Computed values

We ran DFT-LDA on monoclinic Al2 Co3 Ge1 Ti2 W1 (space group Pm) (remark: doubtful: it includes the strain energy of another functional's geometry) and found that its mixing enthalpy with respect to Amm2 Ti₂WCo₃Ge₃ and Amm2 Ti₂WCo₃Al₃ is -12.92 meV atom⁻¹.

We ran optB88-vdW on monoclinic Al1 Co3 Ge2 Ti2 W1 (space group Pm) (remark: doubtful: it includes the strain energy of another functional's geometry) and found that its mixing enthalpy with respect to Amm2 Ti₂WCo₃Ge₃ and Amm2 Ti₂WCo₃Al₃ is 20.03 meV atom⁻¹.